Computed values

Task: estimate the DFT (r2SCAN) result for a beryllium interstitial in strontium hafnium oxide (SrHfO3) [Pnma, no. 62].
Answer: volume that one added Be atom takes up 11.1 Å³ and change of the cell's net moment with one Be atom added 0.00 μB

Q: What does r²SCAN+rVV10 give for a beryllium interstitial in Ga4Sb2SnTe [I-42m, no. 121]?
A: The volume that one added Be atom takes up is 17.6 Å³ and the change of the cell's net moment with one Be atom added is 0.00 μB.